| formula | system | functional | remark | result |
|---|---|---|---|---|
| reaction Ru(dmbd)(CO)3* + O* → Ru(dmbd)(CO)2* + CO2* on Ru(10-11) | dmbd: 2,3-dimethylbutadiene | harmonic transition-state theory on RPBE//rev-vdW-DF2 | only an estimate, as no saddle converged | log10 of the forward rate coefficient in s⁻¹ per surface site at 200 °C, for unit coverages of the reactants -3.2; log10 of the forward rate coefficient in s⁻¹ per surface site at 300 °C, for unit coverages of the reactants -0.3; log10 of the forward rate coefficient in s⁻¹ per surface site at 400 °C, for unit coverages of the reactants 1.8; log10 of the backward rate constant in site⁻¹ s⁻¹ at 300 °C and unit coverages 5.1 |
| the reaction cyclo[C(CHCH2)CHCHCHCH]* → cyclo[C(CHCH)CHCHCHCH]* + H* on Mo(110) | - | harmonic transition-state theory on r2SCAN+rVV10//rev-vdW-DF2 | the same calculation in rev-vdW-DF2 missed its lab check on barriers | log10 k_f(200 °C) in s⁻¹ 6.7; log10 k_f(300 °C) in s⁻¹ 7.8; log10 k_f(400 °C) in s⁻¹ 8.6; log10 of the backward rate constant in site⁻¹ s⁻¹ at 300 °C and unit coverages 2.6 |
| reaction TiCpCl2* + AlH3Cl* → TiHCpCl2* + AlH2Cl* on Al-terminated γ-TiAl(110) | - | harmonic transition-state theory on RPBE//rev-vdW-DF2 | may include the slab's own magnetism; a bond is so stretched that an adsorbate may be little more than its pieces; the barrier may be far too high, as the path may not begin at the reactant's lowest pose; further bonds break past the saddle | log10 of the forward rate coefficient in s⁻¹ per surface site at 200 °C, for unit coverages of the reactants 5.8; log10 of the forward rate coefficient in s⁻¹ per surface site at 300 °C, for unit coverages of the reactants 7.0; log10 of the forward rate coefficient in s⁻¹ per surface site at 400 °C, for unit coverages of the reactants 7.9 |
| elementary step CH2CH2CH2C* + * → CHCH2CH2C* + H* on Ir(111) | - | harmonic transition-state theory on optB88-vdW//rev-vdW-DF2 | the same calculation in rev-vdW-DF2 missed its lab check on barriers | log10 k_f(200 °C) in s⁻¹ 7.6; log10 k_f(300 °C) in s⁻¹ 8.5; log10 k_f(400 °C) in s⁻¹ 9.2; log10 of the backward rate constant in site⁻¹ s⁻¹ at 300 °C and unit coverages 8.6 |
| reaction RhO(cod)* → RhO* + cod* on Rh(111) | cod: 1,5-cyclooctadiene | harmonic transition-state theory on RPBE//rev-vdW-DF2 | DFT didn't follow the whole path | log10 k_f(200 °C) in s⁻¹ -9.7; log10 k_f(300 °C) in s⁻¹ -5.7; log10 k_f(400 °C) in s⁻¹ -2.9; log10 of the backward rate constant in site⁻¹ s⁻¹ at 300 °C and unit coverages 9.4 |
| SiHOCH(CH3)2* → SiOCH(CH3)2* + H* on the Si-terminated C54-TiSi2(111) surface | - | harmonic transition-state theory on r2SCAN+rVV10//rev-vdW-DF2 | the same calculation in rev-vdW-DF2 missed its lab check on barriers | log10 k_f(200 °C) in s⁻¹ 6.6; log10 k_f(300 °C) in s⁻¹ 7.8; log10 k_f(400 °C) in s⁻¹ 8.6; log10 of the backward rate constant in site⁻¹ s⁻¹ at 300 °C and unit coverages 9.2 |
| elementary step CH3NH2* → CH2NH2* + H* at the Al/Ni-terminated (110) surface of NiAl | - | harmonic transition-state theory on r2SCAN+rVV10//rev-vdW-DF2 | the same calculation in rev-vdW-DF2 missed its lab check on barriers | log10 k_f(200 °C) in s⁻¹ -0.8; log10 k_f(300 °C) in s⁻¹ 1.5; log10 k_f(400 °C) in s⁻¹ 3.1; log10 of the backward rate constant in site⁻¹ s⁻¹ at 300 °C and unit coverages 5.2; log10 of the reaction probability per gas-surface collision at 300 °C -5.3 |
| bond cleavage in MoOCl3* yielding MoCl3* and O* on the Mo/N-terminated (001) facet of β-phase Mo2N | - | harmonic transition-state theory on RPBE//rev-vdW-DF2 | it probably has a faster way to split | log10 k_f(200 °C) in s⁻¹ -3.1; log10 k_f(300 °C) in s⁻¹ -0.1; log10 k_f(400 °C) in s⁻¹ 2.0; log10 of the backward rate constant in site⁻¹ s⁻¹ at 300 °C and unit coverages 8.0; log10 of the reaction probability per gas-surface collision at 300 °C 0.0 |